Simulation summary

single Ag atom on freestanding pristine monolayer 1H-MoSe₂, adatom at its adsorption site, supercell with 81 sheet atoms; r2SCAN+rVV10; HOMO energy referenced to vacuum at the atom-bearing face -4.36 eV; E_LUMO − E_vac (atom side) -3.95 eV
single Rh atom on suspended single-layer 1H-MoSe₂ with one V_Se in the top face, adsorbed state reached from the upper face, periodic substrate layer of 80 atoms; HSE06+rVV10 on r2SCAN+rVV10 geometries; HOMO energy referenced to vacuum at the atom-bearing face -5.69 eV; E_LUMO − E_vac (atom side) -4.16 eV